DFT results

We ran DFT-PBEsol on the band of the umbrella of CH3 bonded to Si (3 modes per cell) at the reacting site before the step O-SiMe3* + WF6 → O-WF5* + SiMe3F (earlier: SiMe3(NMe2) binds at O-H and loses NMe2 as HNMe2) on α-cristobalite SiO2(101) with 4.9 single silanols per nm² (1.6 nm² cell) (remark: not checked against measurements; rough, from few k-points) and found that its IIR per cell (in-plane, x + y) is 100 km/mol.